DFT results

Crystal, Case, Functional, Remark, Result
low-cristobalite SiO2(101) (single-silanol coverage: 4.9 nm⁻²), "band of the Si-O stretch of O bonded to Si and Zr (one mode per cell) at the reacting site before the step Zr-O-H* + HfCl4 → Zr-O-HfCl3* + HCl (earlier: ZrCl4 binds at O-H and loses Cl as HCl, then H2O replaces the grafted group's Cl with OH, releasing HCl (three times)), simulation cell of 1.6 nm²", GGA-PBEsol, not checked against measurements, IR band intensity per simulation cell (electric field along the surface normal) 420 km/mol
"hydroxylated monoclinic HfO2(-111), with 2.3 terminal OH and 2.3 bridging OH per nm²", "reaction OH* + H2O2 → OOH* + H2O (surface group's replacement), 1.31 nm² cell", RPBE//r2SCAN+rVV10, not checked against measurements; the reference surface relaxed to a lower form; the surface rearranged as it relaxed, reaction energy from separated reactants to separated products 0.13 eV; E_rxn at the preferred site among those considered (non-interacting reactants to non-interacting products) -0.09 eV; reaction energy from isolated reactants to adsorbed products (before desorption) -0.41 eV; energy cost of releasing the product molecule from the surface into the gas phase 0.54 eV